According to r2SCAN meta-GGA, HfZr4Cu in P4/mmm, no. 123 has a density of states at the Fermi energy of 1.12 per eV per atom.
According to r2SCAN meta-GGA, Rh3PtGa2 in Pmc2_1, no. 26 has a density of states at the Fermi energy of 0.64 per eV per atom.
At the r2SCAN meta-GGA level, NiRu5Al6 in Immm, no. 71 shows a density of states at the Fermi energy of 0.65 per eV per atom.
At the r2SCAN meta-GGA level, NiRhB in Fdd2, no. 43 shows a density of states at the Fermi energy of 0.51 per eV per atom.
At the r2SCAN+rVV10 level, BaSr2AlO in P4/mmm, no. 123 shows a density of states at the Fermi energy of 0.46 per eV per atom.
According to r2SCAN meta-GGA, Sr2Ag3In4Ga in P-4m2, no. 115 has a density of states at the Fermi energy of 0.42 per eV per atom.
At the r2SCAN meta-GGA level, Nb6Mo5Ge in Immm, no. 71 shows a density of states at the Fermi energy of 0.54 per eV per atom.
At the r2SCAN+rVV10 level, Hg4TeSe2S in I-42m shows a density of states at the Fermi energy of 0.006 per eV per atom.